Q: What does ωB97M-V//r2SCAN+rVV10 give for the reaction O-SbI2* + H2O → O-SbI(OH)* + HI (co-reactant's ligand exchange; following O-H* + SbI3 → O-SbI2* + HI; the grafted Sb is bonded to one O of the surface) on α-cristobalite SiO2(101) terminated by 4.9 non-geminal single silanol groups per nm² (A = 1.63 nm² per surface cell) (remark: not checked against measurements)?
A: The E_ads before reaction (negative = bound) is -0.67 eV, the reaction energy ΔE, separated reactants → separated products is 0.61 eV, the reaction energy to the adsorbed product state, referenced to the separated reactants, before desorption is 0.36 eV and the desorption energy of the gaseous product is 0.25 eV.